Computed values

With DFT (r2SCAN), we obtain for Cu5PS4Cl2 (Amm2) an electron density of states mass of 0.55 m_e, an effective density of conduction states at 300 K of 1e+19 per cm³, a distance to the next conduction band of 0.51 eV, a hole mass of 2.1 m_e, a hole density of states mass of 5.0 m_e and an effective density of valence states at 300 K of 2.8e+20 per cm³. With DFT (r2SCAN), we obtain for Ca7NbSi4O17F (Pc) an electrons per atom (filled shells, Nb 4d) of 2.5, a band centre from the valence band top (filled shells, Nb 4d) of -3.33 eV, an electrons per atom (filled shells, Si 3p) of 0.9, a band centre from the valence band top (filled shells, Si 3p) of -3.64 eV, an electrons per atom (filled shells, O 2p) of 5.2 and a band centre from the valence band top (filled shells, O 2p) of -2.04 eV. With hybrid DFT (HSE06), we obtain for ZnPdF4 (C2/c) a calculated least direct gap of 3.87 eV. With hybrid DFT (HSE06), we obtain for EuB2Se4 (I422) a calculated band gap of 1.87 eV.